First-principles data

With GGA-PBEsol, we obtain for Sr2AlTaO6 (P4/mmm) (-0.75% biaxial strain in the (110) plane) a strain energy E<sub>s</sub> of 1.682 meV/atom and a mean in-plane stress σ<sub>∥</sub> (positive = tensile) of -2.748 GPa.